{"formula": "hexagonal GdSc2Be3Si3 (gadolinium scandium beryllium silicide)", "sg": "P-6m2", "xc": "r2SCAN", "cell volume per atom [A^3/atom]": 16}